First-principles data

Crystal; Space group; System; Theory; Remark; Result
Zr₃Ta₄C₇; C2/m, monoclinic; substitutional P on the C site (next to 6 Ta), 14.3% P doping; DFT-r2SCAN; -; N(E) within ~0.4 eV of EF 0.295 states/eV per atom
ordered Ga₀.₆Al₀.₄As₀.₈Sb₀.₂; Imm2, orthorhombic; -; DFT-PBE; -; K0 59 GPa
Nb₄Ta₂C₃ (110); C2/m, monoclinic; t_film = 9.2 Å; DFT-r2SCAN; -; N(E) within ~0.2 eV of EF 0.528 states/eV per atom
TiSn₂S₃Se₃; P3m1, trigonal; substitutional Bi on the Sn site (site 2 of 2), substituted fraction x = 1/8; DFT-HSE06; doubtful; "total spin moment per cell 0.500 μ_B; largest single-site spin moment (m_max) 0.058 μ_B"
NbTiCN; I-4m2; -; DFT-r2SCAN; -; cell volume per atom 10.5 Å^3/atom
HfPt₃Se₄Te₄; P3m1, trigonal; sheet, 1 layer thick; DFT-HSE06; doubtful; E_vac − E_VBM 5.68 eV
Al₆PAs₂Sb₃; Pm, monoclinic; -; PET-OMat-S (machine-learned potential); -; K0 58 GPa
LiSr₂CoN₂; P4₂/mnm, tetragonal; neutral Co vacancy defect, relative to the pure elements, supercell of 24 atoms; DFT (LDA); doubtful: it includes the strain energy of another functional's geometry; formation enthalpy 2.28 eV